Ta4Nb4Pt (I4/mmm) was studied in r²SCAN, where its average Bader volume of Ta equals 17.3 Å³, its average Bader volume of Nb equals 16.8 Å³ and its average Bader volume of Pt equals 22.2 Å³.

Zr4AuAs (P4/mcc) was studied in r²SCAN, where its density of states at the Fermi level with spin-orbit coupling equals 0.68 per eV per atom.